[PET-MAD-S 1.6 (machine-learned potential)] AlGa3BN5 (space group R3m): compression modulus = 210 GPa
[DFT-PBEsol] Ga5CuZr3 (space group P-62m): compression modulus = 122 GPa
[MACE-MPA-0 (machine-learned potential)] SnBaN (space group P42/mmc): compression modulus = 40 GPa
[MACE-MPA-0 (machine-learned potential)] MnHf3O (space group Pm-3m): compression modulus = 139 GPa
[PET-MAD-S 1.6 (machine-learned potential)] Cu3Ru (space group I4/mmm): compression modulus = 179 GPa
[DFT-HSE06] TiMo2TaSi4 (space group Pmm2): compression modulus = 196 GPa
[DFT (LDA)] AlZn3 (space group Pm-3m): compression modulus = 95 GPa
[DFT-PBEsol] Al4AuMg (space group C2/m): compression modulus = 85 GPa
[PET-OMAD-S (machine-learned potential)] Cu4PtMg (space group F-43m): compression modulus = 148 GPa
[rVV10] AlCrO2Cl2 (space group Pmm2): compression modulus = 51 GPa
[PET-OMAD-S (machine-learned potential)] TiGaAl (space group P-6m2): compression modulus = 109 GPa
[DFT-PBEsol] YCuIn (space group P63/mmc): compression modulus = 79 GPa
[PET-OMat-S (machine-learned potential)] VYN2 (space group P63/mmc): compression modulus = 200 GPa
[DFT-PBEsol] AlBa3O5 (space group I4/mcm): compression modulus = 78 GPa
[DFT-HSE06] Pb2AlYMg (space group P3m1): compression modulus = 52 GPa
[PET-OMat-S (machine-learned potential)] Mg6CdZn (space group I4/mmm): compression modulus = 36 GPa